First-principles data

| compound | symmetry | theory | net magnetic moment [μB per atom] |
|---|---|---|---|
| CuPd5Te8 | F-43m | r2SCAN | 0.00 |
| LiIn5S8 (lithium indium sulfide) | F-43m | r²SCAN+rVV10 | 0.00 |
| CaLaSn2 intermetallic | Amm2 | r2SCAN | 0.00 |
| Li2TcF6 (lithium technetium fluoride) | P-31m | r²SCAN+rVV10 | 0.00 |